Computed values

Task: estimate the hybrid DFT (HSE06) result for cation-codoped polar orthorhombic ZrO2 containing Ba (6.25% of cation sites) and Nb (12.5% of cation sites) (zero pressure, one Zr26Nb4Ba2O64 SQS).
Answer: tr(ε^S)/3 (static, relative) 31.0, εa at fixed strain (static, long axis) 25.5, ε22(0), electronic plus ionic, at fixed strain 34.9 and polar-axis (c) static dielectric constant, strain-clamped 32.5

Task: estimate the hybrid DFT (HSE06) result for Al,Ti-codoped t-Hf0.5Zr0.5O2 (P42/nmc) with 6.25% Al and 3.12% Ti on the cation sublattice and 1.56% of O sites vacant for charge compensation (zero pressure, one Zr15Hf14Al2TiO63 SQS) (remark: the same calculation in r2SCAN+rVV10 missed its lab check; the tetragonal cell is distorted, and is tetragonal only on average).
Answer: tr(ε^S)/3 (static, relative) 30.6, lowest eigenvalue of the clamped static dielectric tensor 19.4, intermediate principal component of the static permittivity tensor (clamped) 33.4 and ε_max^S (static, largest principal value) 39.1

Task: estimate the r²SCAN+rVV10 result for t-phase HfO2 (space group P42/nmc) with 9.38 cation% Sc and 9.38 cation% V (zero pressure, one Hf26Sc3V3O64 SQS) (remark: this method missed its lab check; the tetragonal cell is distorted, and is tetragonal only on average; the cell is held, and may deform if free; linear only in small fields).
Answer: tr(ε^S)/3 (static, relative) 41.6, lowest eigenvalue of the clamped static dielectric tensor 20.2, intermediate principal component of the static permittivity tensor (clamped) 46.4 and ε_max^S (static, largest principal value) 58.3

Task: estimate the DFT (LDA) result for Gd,Si-codoped m-Hf0.5Zr0.5O2 (P21/c), 12.5% Gd and 6.25% Si per cation site, compensating V_O on 3.12% of O sites (zero pressure, one Hf13Zr13Gd4Si2O62 SQS).
Answer: tr(ε^S)/3 (static, relative) 17.6, lowest eigenvalue of the clamped static dielectric tensor 15.2, intermediate principal component of the static permittivity tensor (clamped) 18.3 and ε_max^S (static, largest principal value) 19.3

Task: estimate the DFT-PBEsol result for cation-codoped polar orthorhombic Hf0.5Zr0.5O2 containing Ca (3.12% of cation sites) and W (3.12% of cation sites) (zero pressure, one Hf15Zr15CaWO64 SQS).
Answer: tr(ε^S)/3 (static, relative) 25.0, εa at fixed strain (static, long axis) 22.0, ε22(0), electronic plus ionic, at fixed strain 27.4 and polar-axis (c) static dielectric constant, strain-clamped 25.7

Q: What does r²SCAN+rVV10 with PBEsol's Born charges and ε∞ give for perovskite CaTiO3 with 1 Pb for Ca in 8 formula units (stress-free, space group Pm, pseudocubic axes a ≤ b ≤ c, single domain at 0 K and fixed strain) (remark: this method missed its lab check; the perovskite cell's tilts and polarity may come from its cation order; the cell is polar, so this may be a frozen ferroelectric's response; r2SCAN+rVV10 overestimates undoped CaTiO3's permittivity)?
A: The ⟨εs⟩ is 266, the static dielectric constant along a is 355, the total (electronic + ionic) dielectric constant along b is 286 and the static dielectric tensor component εcc is 158.

Q: What does DFT (r2SCAN) give for cation–anion codoped Pca2₁ HfO2 (La on 6.25% of cation sites, H on 3.12% of anion sites) (zero pressure, one Hf30La2O62H2 SQS)?
A: The tr(ε^S)/3 (static, relative) is 22.0, the εa at fixed strain (static, long axis) is 19.5, the ε22(0), electronic plus ionic, at fixed strain is 23.5 and the polar-axis (c) static dielectric constant, strain-clamped is 23.0.

Task: estimate the DFT (r2SCAN) result for polar orthorhombic (Pca21) ZrO2 with Sc on 12.5% of the cation sites and Mo on 6.25% of the cation sites (stress-free, one quasi-random Zr26Sc4Mo2O64 cell).
Answer: tr(ε^S)/3 (static, relative) 27.9, εa at fixed strain (static, long axis) 21.5, ε22(0), electronic plus ionic, at fixed strain 30.3 and polar-axis (c) static dielectric constant, strain-clamped 31.9

Task: estimate the DFT-PBEsol result for scandium-doped ZrO2, monoclinic P21/c polymorph, 12.5% cation-site substitution, 3.12% of O sites vacant as compensation (epitaxially strained to the (001) plane of the polar phase at 0% biaxial strain, in its own lowest-energy orientation, single Zr28Sc4O62 SQS) (remark: not checked against measurements).
Answer: tr(ε^S)/3 (static, relative) 19.7, zero-frequency out-of-plane permittivity, strain-clamped, with the long axis along the film normal and an in-plane twofold axis 17.2, ε∞ (mean) 5.19, lowest eigenvalue of the clamped static dielectric tensor 16.8, intermediate principal component of the static permittivity tensor (clamped) 21.0 and ε_max^S (static, largest principal value) 21.3

Task: estimate the DFT-PBEsol result for anatase-phase TiO2 in which 1 Dy and 1 Ta replace Ti atoms in a cell of 16 formula units (energetically most favorable arrangement found, stress-free cell (P1), referred to ideal anatase axes with a ≤ b, mechanically clamped single-domain response at 0 K) (remark: the same calculation in r2SCAN+rVV10 missed its lab check; the cell is polar, so this may be a frozen ferroelectric's response).
Answer: ⟨εs⟩ 50.3, static dielectric constant along a 58.3, total (electronic + ionic) dielectric constant along b 63.9 and static dielectric tensor component εcc 28.7

Task: estimate the DFT (LDA) result for polar orthorhombic (Pca21) HfO2 with La on 12.5% of the cation sites and compensating vacancies on 3.12% of the O sites ((001) film at +2% biaxial strain, one quasi-random Hf28La4O62 cell) (remark: not checked against measurements; the polar phase is strongly distorted).
Answer: tr(ε^S)/3 (static, relative) 25.8, κ along the surface normal of the film (static, fixed strain) 27.6, ε∞ (mean) 5.06, εa at fixed strain (static, long axis) 22.4, ε22(0), electronic plus ionic, at fixed strain 27.3 and polar-axis (c) static dielectric constant, strain-clamped 27.6

Task: estimate the r²SCAN+rVV10 result for Mg-doped monoclinic ZrO2 (P21/c) with 3.12% of cation sites doped, charge-compensating O vacancies on 1.56% of O sites and uncompensated O vacancies on a further 3.12% (zero pressure, one Zr31MgO61 SQS) (remark: not checked against measurements).
Answer: tr(ε^S)/3 (static, relative) 19.6, ε∞ (mean) 5.40, lowest eigenvalue of the clamped static dielectric tensor 16.5, intermediate principal component of the static permittivity tensor (clamped) 20.5 and ε_max^S (static, largest principal value) 21.7

Task: estimate the DFT-PBEsol result for perovskite BaTiO3 with 1 substitutional Ga_Ti and 1 interstitial H in 8 formula units (stress-free P1 cell, most stable ordering found, pseudocubic frame with a ≤ b ≤ c, single-domain state at 0 K, strain held fixed) (remark: the same calculation in r2SCAN+rVV10 missed its lab check; the cell is polar, so this may be a frozen ferroelectric's response).
Answer: ⟨εs⟩ 93.1, static dielectric constant along a 197, total (electronic + ionic) dielectric constant along b 46.4 and static dielectric tensor component εcc 36.0

Q: What does DFT (LDA) give for Sr/Hf co-doped BaTiO3 perovskite (2 Sr replacing Ba and 2 Hf replacing Ti per 8 f.u.) (one SQS cell, no residual stress, Cm, pseudocubic axes a ≤ b ≤ c, single domain, 0 K, strain held fixed) (remark: the same calculation in r2SCAN+rVV10 missed its lab check; the cell is polar, so this may be a frozen ferroelectric's response)?
A: The ⟨εs⟩ is 60.4, the static dielectric constant along a is 72.7, the total (electronic + ionic) dielectric constant along b is 72.7 and the static dielectric tensor component εcc is 36.0.

Q: What does r²SCAN+rVV10 with PBEsol's Born charges and ε∞ give for indium- and chlorine-doped TiO2 anatase (1 In in place of titanium and 1 Cl in place of oxygen in 16 formula units) (most stable ordering found, relaxed to zero stress, space group Pm, a ≤ b in the parent anatase cell, single domain at 0 K, clamped lattice) (remark: this method missed its lab check; the cell is polar, so this may be a frozen ferroelectric's response)?
A: The ⟨εs⟩ is 65.1, the static dielectric constant along a is 77.3, the total (electronic + ionic) dielectric constant along b is 91.6 and the static dielectric tensor component εcc is 26.4.

Q: What does r²SCAN+rVV10 with PBEsol's Born charges and ε∞ give for a rutile TiO2 supercell (12 formula units) with 2 Zn and 4 Sb substituting for Ti atoms (lowest arrangement found, stress-free, space group Cmmm, the ideal rutile cell's axes a ≤ b, single domain at 0 K and fixed strain) (remark: this method missed its lab check; undoped rutile TiO2 comes out much too soft)?
A: The ⟨εs⟩ is 27.9, the static dielectric constant along a is 22.5, the total (electronic + ionic) dielectric constant along b is 22.5 and the static dielectric tensor component εcc is 38.7.

Task: estimate the DFT-PBEsol result for polar orthorhombic (Pca21) HfO2 with La on 3.12% of the cation sites, Y on 3.12% of the cation sites and compensating vacancies on 1.56% of the O sites (stress-free, one quasi-random Hf30LaYO63 cell).
Answer: tr(ε^S)/3 (static, relative) 22.7, εa at fixed strain (static, long axis) 20.5, ε22(0), electronic plus ionic, at fixed strain 24.2 and polar-axis (c) static dielectric constant, strain-clamped 23.4

Q: What does DFT (LDA) give for P42/nmc tetragonal Hf0.5Zr0.5O2, Sr on 6.25% of cation sites, compensating O vacancies on 3.12% of O sites (epitaxially strained to the (001) plane of the polar phase at +2% biaxial strain, in its own lowest-energy orientation, single Hf15Zr15Sr2O62 SQS) (remark: the same calculation in r2SCAN+rVV10 missed its lab check; the tetragonal cell is distorted, and is tetragonal only on average)?
A: The tr(ε^S)/3 (static, relative) is 30.3, the ε⊥ at constant strain (4-fold axis in-plane) is 33.7, the lowest eigenvalue of the clamped static dielectric tensor is 25.3, the intermediate principal component of the static permittivity tensor (clamped) is 29.7 and the ε_max^S (static, largest principal value) is 36.0.

Task: estimate the r²SCAN+rVV10 with PBEsol's Born charges and ε∞ result for Sr/Zr co-doped CaTiO3 perovskite (1 Sr replacing Ca and 1 Zr replacing Ti per 8 f.u.) (one special quasirandom structure, stress-free geometry, space group P1, pseudocubic a ≤ b ≤ c, mechanically clamped single domain at 0 K) (remark: this method missed its lab check; the perovskite cell's tilts and polarity may come from its cation order; the cell is polar, so this may be a frozen ferroelectric's response; r2SCAN+rVV10 overestimates undoped CaTiO3's permittivity).
Answer: ⟨εs⟩ 150, static dielectric constant along a 187, total (electronic + ionic) dielectric constant along b 163 and static dielectric tensor component εcc 98.9

Q: What does DFT (r2SCAN) give for tetragonal (P42/nmc) ZrO2 with Al on 6.25% of the cation sites and H on 3.12% of the anion sites (stress-free, one quasi-random Zr30Al2O62H2 cell) (remark: the same calculation in r2SCAN+rVV10 missed its lab check)?
A: The tr(ε^S)/3 (static, relative) is 45.5, the lowest eigenvalue of the clamped static dielectric tensor is 18.0, the intermediate principal component of the static permittivity tensor (clamped) is 39.6 and the ε_max^S (static, largest principal value) is 78.7.

Q: What does DFT (LDA) give for t-phase HfO2 (space group P42/nmc) with 6.25 cation% Y and 6.25 cation% P (zero pressure, one Hf28Y2P2O64 SQS) (remark: the same calculation in r2SCAN+rVV10 missed its lab check; the tetragonal cell is distorted, and is tetragonal only on average)?
A: The tr(ε^S)/3 (static, relative) is 33.5, the lowest eigenvalue of the clamped static dielectric tensor is 22.4, the intermediate principal component of the static permittivity tensor (clamped) is 36.0 and the ε_max^S (static, largest principal value) is 42.3.

Task: estimate the DFT-PBEsol result for t-phase HfO2 (space group P42/nmc) with 3.12 cation% Ba and 3.12 cation% Mo (zero pressure, one Hf30BaMoO64 SQS) (remark: the same calculation in r2SCAN+rVV10 missed its lab check; the tetragonal cell is distorted, and is tetragonal only on average; linear only in small fields; functionals disagree widely).
Answer: tr(ε^S)/3 (static, relative) 46.3, lowest eigenvalue of the clamped static dielectric tensor 21.4, intermediate principal component of the static permittivity tensor (clamped) 50.0 and ε_max^S (static, largest principal value) 67.4

Q: What does DFT (LDA) give for rutile TiO2 with 4 interstitial H and 1 Ti vacancy in 16 formula units (lowest arrangement found, stress-free, space group P1, the ideal rutile cell's axes a ≤ b, single domain at 0 K and fixed strain) (remark: the same calculation in r2SCAN+rVV10 missed its lab check; the rutile cell can't hold a distortion that may lower it; functionals disagree over twofold along one direction; the cell is polar, so this may be a frozen ferroelectric's response; undoped rutile TiO2 comes out much too soft)?
A: The ⟨εs⟩ is 154, the static dielectric constant along a is 130, the total (electronic + ionic) dielectric constant along b is 129 and the static dielectric tensor component εcc is 204.

Task: estimate the DFT-PBEsol result for tetragonal P42/nmc Hf0.5Zr0.5O2 with C occupying 1.56% of anion sites and compensating V_O on 1.56% of O sites (zero pressure, one Hf16Zr16CO62 SQS) (remark: the same calculation in r2SCAN+rVV10 missed its lab check; the cell is held, and may deform if free).
Answer: tr(ε^S)/3 (static, relative) 52.4, lowest eigenvalue of the clamped static dielectric tensor 21.0, intermediate principal component of the static permittivity tensor (clamped) 55.8 and ε_max^S (static, largest principal value) 80.5